Calculated properties

Formula	System	Method	Remark	Result
pristine C54-TiSi2(001)	reaction MoO2Cl2 → MoO2Cl* + Cl* at a full inhibitor layer of butanal (bound by butanal → C4H7O* + H*; 3.8 per nm²), less one molecule per cell,, cell footprint 1.57 nm²	r2SCAN+rVV10	not checked against measurements; an unconfirmed saddle; the inhibitors move aside, over an unknown barrier; the slab has a lower form	transition-state energy (relative to the separated reactants) -2.42 eV; activation barrier (from the adsorbed state) 0.95 eV
amorphous Ta2O5 with 4.7 OH per nm²	reaction O-H* + Ru(EtCp)2 → O-Ru(EtCp)* + EtCpH (Ru(EtCp)2 = bis(ethylcyclopentadienyl)ruthenium) at a full inhibitor layer of ethanol (bound by EtOH + OH* → C2H5O* + H2O; 4.7 per nm²), less one molecule per cell,, 1.27 nm² cell	ωB97M-V//r2SCAN+rVV10	not checked against measurements; from a constrained structure, not a true saddle; one patch of a glass that a learned potential made; the slab has a lower form	transition-state energy (relative to the separated reactants) 0.93 eV; activation barrier (from the adsorbed state) 1.92 eV; shift of the transition-state energy by the inhibitor (inhibited less uninhibited surface, each at its best site) 0.69 eV
OSG network (SiCOH) of composition Si32C16O48H32 whose bridging units are 25% CH2	reaction Si-C + H2O → Si-OH + H-C of one molecule with one Si-C bond, mean of representative bonds, n = 3	rev-vdW-DF2 on r2SCAN+rVV10 geometries	barely checked against measurements; the glass is a bond-switching model; probably about 0.2 eV too low, to judge by coupled cluster on molecules	transition-state energy (relative to the free gas and the empty glass) 1.87 eV; activation barrier (from the molecule's lowest state beside the bond) 2.28 eV
bare Cu(111) surface	reaction HfCl4 → HfCl3* + Cl* at a full inhibitor layer of butylamine (bound by BuNH2 → C4H10N* + ½ H2; 6.1 per nm²), cell footprint 1.48 nm²	optB88-vdW//r2SCAN+rVV10	not checked against measurements; an inhibitor lifts off the surface, over an unknown barrier; from a constrained structure, not a true saddle; includes a rearrangement of the surface; the inhibitors move aside, over an unknown barrier	transition-state energy (relative to the separated reactants) 0.22 eV; activation barrier (from the adsorbed state) 0.62 eV; shift of the transition-state energy by the inhibitor (inhibited less uninhibited surface, each at its best site) 0.92 eV
amorphous Si3N4 with 4.3 NH2 and 4.3 NH per nm²	reaction [C5H7O2]* + HfCp(OMe)3 → OMe* + [C5H7O2]Hf(C5H5)(OMe)2 (HfCp(OMe)3 = (cyclopentadienyl)trimethoxohafnium) at a full inhibitor layer of acetylacetone (enol) (bound by Hacac + NH2* → C5H7O2* + NH3; 3.4 per nm²), 1.16 nm² cell	HSE06-D3(BJ)//r2SCAN+rVV10	not checked against measurements; from a constrained structure, not a true saddle; its edge-sharing tetrahedra may be unusually reactive; one patch of a glass that a learned potential made; the slab has a lower form	transition-state energy (relative to the separated reactants) 3.79 eV; activation barrier (from the adsorbed state) 4.67 eV
bare Ru(0001)	reaction Ru(chd)(CO)3 → C9H7O3Ru* + H* (by C-H scission; Ru(chd)(CO)3 = tricarbonyl(1,3-cyclohexadiene)ruthenium) at a full inhibitor layer of ethanol (bound by EtOH → C2H5O* + ½ H2; 5.7 per nm²), 1.57 nm² cell	rev-vdW-DF2//r2SCAN+rVV10	not checked against measurements; an unconfirmed saddle; the inhibitors move aside, over an unknown barrier	transition-state energy (relative to the separated reactants) 1.48 eV; activation barrier (from the adsorbed state) 1.88 eV; shift of the transition-state energy by the inhibitor (inhibited less uninhibited surface, each at its best site) 3.88 eV
amorphous SiO2 with 4.1×10¹⁴ OH/cm²	reaction O-H* + RuO4 → O-RuO3(OH)* at a full inhibitor layer of 1,2,4-triazole (bound by triazole + OH* → C2H2N3* + H2O; 3.4 per nm²), cell footprint 1.45 nm²	rev-vdW-DF2//r2SCAN+rVV10	not checked against measurements; an unconfirmed saddle; one patch of a glass that a learned potential made; the slab has a lower form	transition-state energy (relative to the separated reactants) 1.22 eV; activation barrier (from the adsorbed state) 1.60 eV; shift of the transition-state energy by the inhibitor (inhibited less uninhibited surface, each at its best site) 0.51 eV
amorphous HfO2 with 6.7×10¹⁴ OH/cm²	reaction O-H* + Hf(MeCp)2Me(OMe) → O-Hf(MeCp)2(OMe)* + CH4 (Hf(MeCp)2Me(OMe) = methoxo(methyl)bis(methylcyclopentadienyl)hafnium) at a full inhibitor layer of acetylacetone (enol) (bound by Hacac + OH* → C5H7O2* + H2O; 3.3 per nm²), cell footprint 1.19 nm²	rev-vdW-DF2//r2SCAN+rVV10	not checked against measurements; a higher saddle may lie on the way; a spectator ligand has slipped on or left its metal; a surface atom is drawn up, over an unknown barrier; an unconfirmed saddle; one patch of a glass that a learned potential made	transition-state energy (relative to the separated reactants) 2.12 eV; activation barrier (from the adsorbed state) 2.79 eV; shift of the transition-state energy by the inhibitor (inhibited less uninhibited surface, each at its best site) 2.52 eV
fluorine-doped silicate glass (SiOF) with 7 at% F (Si36F8O68 supercell)	reaction Si-O + HF → Si-F + H-O of one molecule with one Si-O bond, representative scissile bond of 1.63 Å, attacked Si center 4-fold coordinated by O, departing O 2-fold by Si with a bond angle of 130°	rev-vdW-DF2 on r2SCAN+rVV10 geometries	barely checked against measurements; the glass is a bond-switching model; probably about 0.2 eV too low, to judge by coupled cluster on molecules	transition-state energy (relative to the free gas and the empty glass) 1.05 eV; activation barrier (from the molecule's lowest state beside the bond) 0.88 eV
PSG with a cation fraction P/(P + Si) of 1/9 (model Si32P4O74)	reaction Si-O + HCl → Si-Cl + H-O of one molecule with one Si-O bond, min. found across such bonds	r2SCAN on r2SCAN+rVV10 geometries	barely checked against measurements; the glass is a bond-switching model; probably about 0.2 eV too low, to judge by coupled cluster on molecules	transition-state energy (relative to the free gas and the empty glass) 0.85 eV
bare Mo(110) surface	reaction MoCp2H2 → C10H11Mo* + H* (by C-H scission; MoCp2H2 = bis(cyclopentadienyl)dihydridomolybdenum) at a full inhibitor layer of aniline (bound by aniline → C6H6N* + ½ H2; 2.6 per nm²), cell footprint 1.54 nm²	rev-vdW-DF2//r2SCAN+rVV10	not checked against measurements; from a constrained structure, not a true saddle; the true top may be higher	transition-state energy (relative to the separated reactants) 1.69 eV; activation barrier (from the adsorbed state) 2.37 eV; shift of the transition-state energy by the inhibitor (inhibited less uninhibited surface, each at its best site) 4.45 eV
amorphous SiOₓ with x = 1.5 (modelled as Si44O66)	reaction Si-O + HF → Si-F + H-O of one molecule with one Si-O bond, at one 1.65 Å bond picked for a low product, with the attacked Si bonded to 2 O and 2 Si, and the leaving O to 2 Si at an angle of 153° to the bond	rev-vdW-DF2 on r2SCAN+rVV10 geometries	barely checked against measurements; the glass is a bond-switching model; probably about 0.2 eV too low, to judge by coupled cluster on molecules	transition-state energy (relative to the free gas and the empty glass) 0.50 eV; activation barrier (from the molecule's lowest state beside the bond) 0.84 eV